Computed values

Compound  Symmetry  Case  Theory  Remark  Result
amorphous Ga-Zn oxide (Ga:Zn = 5:1)  -  Zn atom (bonded to 4 O; 2.34 Å from the defect) at interstitial H (charge +1; as a hydroxyl; nearest metals Ga at 2.3 Å, Zn at 2.3 Å, Ga at 2.7 Å, Ga at 3.0 Å and Ga at 3.6 Å)  LAK on r2SCAN geometries  such values missed their lab check; a learned potential made the glass  ⁶⁷Zn quadrupole coupling C_Q (eQV_zz/h) -16.4 MHz
beta-gallium(III) oxide  C2/m  point defect Sr<sub>Ga</sub>, charge +1, spin 1, on the Ga site with 6 O at a mean 2.00 Å, about Cs symmetry, nucleus: Ga with 6 O at 1.93 to 2.08 Å, 4.11 Å from the atom with the most spin, mean of 2 alike  r2SCAN on HSE06 geometries  a lower, rearranged state exists; the isotropic part lacks core polarization; in a test radical the isotropic part was over 25% off the all-electron value  A<sub>iso</sub>(⁶⁹Ga) -17.6 MHz; ⁶⁹Ga anisotropic hyperfine parameter b (A∥ = a + 2b) 1.05 MHz